Computed values

At the vdW-DF2 level, MnBi2S4 in R-3m shows a magnetic moment per atom of 0.7 μB/atom.
According to PBE+U, Ni2GeO4 in Fd-3m has a magnetic moment per atom of 0.0 μB/atom.
At the PBE level, spinel HgCr2S4 (+0.5% strain applied along the [001] axis) shows a magnetic moment per atom of 0.9 μB/atom. Measurements on unstrained HgCr2S4 (spinel, Fd-3m) find a saturation moment per atom of 0.764 μB.
At the PBE level, Ga1 O6 V3 in R3 shows a magnetic moment per atom of 0.2 μB/atom.
At the r²SCAN level, Ni1 Sc1 Zn2 in Fm-3m (in the TiNiZn2 lattice) shows a magnetic moment per atom of 0.0 μB/atom.
At the PBE+U level, Cr4 Ge1 O8 in C2/m shows a magnetic moment per atom of 0.9 μB/atom.
At the r²SCAN level, Co1 Rh1 in P3m1 (remark: not the ground state) shows a magnetic moment per atom of 1.3 μB/atom.
At the revPBE level, LiVCl4 in I41md shows a magnetic moment per atom of 0.3 μB/atom.
At the optB88-vdW level, Co3 Th1 in R-3m shows a magnetic moment per atom of 0.1 μB/atom.
According to PBE+U, Eu2Mo3Re in P63/mmc has a magnetic moment per atom of 2.4 μB/atom.
According to WC, Ba1 Co1 O1 S1 in Cmcm has a magnetic moment per atom of 0.7 μB/atom.
According to r²SCAN, Al4 Co1 Ni1 Rh2 in P4/mmm has a magnetic moment per atom of 0.0 μB/atom.
At the LAK level, FePtNi2 in P-6m2 shows a magnetic moment per atom of 1.2 μB/atom.
At the PBE+D3(BJ) level, Mo1 S4 V1 in P-6m2 shows a magnetic moment per atom of 0.1 μB/atom.
According to PBE, Fe5 Pd1 in P-6m2 (remark: doubtful) has a magnetic moment per atom of 0.6 μB/atom.
According to rSCAN, Re1 Se3 Te1 W1 in P3m1 has a magnetic moment per atom of 0.1 μB/atom.
At the LDA level, Cu1 O4 Sn3 in P4mm shows a magnetic moment per atom of 0.0 μB/atom.
According to PBE+U, Mn3 O14 Ti1 Y4 in R-3m has a magnetic moment per atom of 0.4 μB/atom.
At the PBEsol level, Fe3Co2Pt in P2/m (+1.5% biaxial strain in the (001) plane) shows a magnetic moment per atom of 2.0 μB/atom.
According to PBEsol, PbVO3 in P4mm (+2.25% biaxial strain in the (001) plane) has a magnetic moment per atom of 0.0 μB/atom.
At the PBE level, Li2FeTe2 in P-4m2 (+1% biaxial strain in the (001) plane, other dimensions held) (remark: not the ground state) shows a magnetic moment per atom of 0.8 μB/atom.
At the PBE level, Co1 Ge2 in P-3m1 shows a magnetic moment per atom of 0.1 μB/atom.
At the PBEsol level, B2 Co1 Fe1 Ni2 in Fmm2 (+2.25% [100]/[010] shear strain) shows a magnetic moment per atom of 0.5 μB/atom.
At the revPBE level, Co1 Fe1 Mn2 in P4/mmm (+2% strain applied along the [001] axis) shows a magnetic moment per atom of 1.8 μB/atom.